[PW91] TiHf₂CN₂ [Imm2]: mean density of states in a window of roughly ±0.2 eV centred on E_F = 0.322 states/eV per atom
[DFT-LDA] NiPtSi [F4̄3m] (remark: without LO-TO splitting): maximum zone-center phonon frequency (no LO-TO splitting) = 283 cm-1
[DFT (PBEsol)] CoNi3Si2 [P21/m], +1.2% biaxial strain in the (001) plane: mean atomic volume = 10.7 Å3/atom
[revPBE] α-Ti [P6₃/mmc], +5.4% [0001]/[11̄00] shear strain: lowest zone-center optical phonon frequency (negative if imaginary) = 125.5 cm-1